HSE06 run on K6H2ClF3 in Cm finished: theoretical Eg = 4.6 eV
r²SCAN run on AgLi2IrH6 in P-3m1, trigonal, biaxially strained by +1% in the (0001) plane, cell otherwise fixed finished: theoretical smallest direct gap = 2.930 eV
r²SCAN+rVV10 run on Y3Lu3Ta2O14 in C2, monoclinic, shear strain of +3.6% between the [010] and [001] directions finished: harmonic mean of the directional hole effective masses = 1.800 m0
LDA run on Ti3Se2Te4 in P-6m2, hexagonal (remark: doubtful: it includes the strain energy of another functional's geometry) finished: heat of formation = -0.7 eV per atom